DFT results

tin phosphide Sn4P3 (#166); r2SCAN, with a core hole; mean Sn 3d5/2 binding energy with a core hole 485.27 eV; range of the Sn 3d5/2 binding energies over the sites 0.11 eV